Simulation summary

PH3 adsorbed on Si-terminated Mo5Si3(110)
functional: optB88-vdW//rev-vdW-DF2
remark: the same calculation in rev-vdW-DF2 missed its lab check on binding energies
adsorption Gibbs free energy ΔG_ads(T, p) at T = 200 °C and p = 10 Pa, harmonic approximation: -0.08 eV
adsorption Gibbs free energy ΔG_ads(T, p) at T = 300 °C and p = 10 Pa, harmonic approximation: 0.17 eV
adsorption Gibbs free energy ΔG_ads(T, p) at T = 400 °C and p = 10 Pa, harmonic approximation: 0.41 eV

AlH2(dmap) adsorbed on Al/Cu-terminated η2-CuAl(001) (axes b < c < a), dmap: 1-dimethylamino-2-propoxide
functional: RPBE//rev-vdW-DF2
remark: the same calculation in rev-vdW-DF2 missed its lab check on binding energies
adsorption Gibbs free energy ΔG_ads(T, p) at T = 200 °C and p = 10 Pa, harmonic approximation: 0.08 eV
adsorption Gibbs free energy ΔG_ads(T, p) at T = 300 °C and p = 10 Pa, harmonic approximation: 0.38 eV
adsorption Gibbs free energy ΔG_ads(T, p) at T = 400 °C and p = 10 Pa, harmonic approximation: 0.68 eV